Calculated properties

| Crystal | Case | Theory | Remark | Initial-state part of the Ta 4f7/2 shift (relative to Ta bonded to 4 N in gaseous Ta(NtBu)(NEt2)3) [eV] |
|---|---|---|---|---|
| hydroxylated (0001) slab of hexagonal La2O3 (OH coverage: 10.0 nm⁻²) | Ta atom (in C12H29N3Ta; bonded to 3 N, and to 2 O of the surface) of the adsorbed product of the step O-H* + Ta(NtBu)(NEt2)3 → O-Ta(NtBu)(NEt2)2* + HNEt2, coverage 0.83 per nm² | r2SCAN ΔSCF on r2SCAN+rVV10 geometries | not checked against measurements; one of several forms of this termination; the surface is metastable, as it has a lower form; the product may have lower forms; less sure for a transition metal in a compound | -0.30 |